r²SCAN+rVV10 predicts that a substrate-free MoS2 monolayer with sulfur vacancies on 1/16 of its top-face S sites and adsorbed SF6 (molecular adsorption, coverage 0.72 nm⁻²) has a closest-contact distance between adsorbate F and surface Mo atoms not bonded to each other of 3.73 angstrom and a largest change in sulfur-fluorine bond length on adsorption of 0.006 angstrom.

r²SCAN+rVV10 gives hexafluoroacetylacetone (enol) adsorbed on bare α-MoO3(010) (molecular adsorption, coverage 0.77 nm⁻²) a closest-contact distance between adsorbate F and surface Mo atoms not bonded to each other of 3.49 angstrom and a largest change in carbon-fluorine bond length on adsorption of 0.015 angstrom.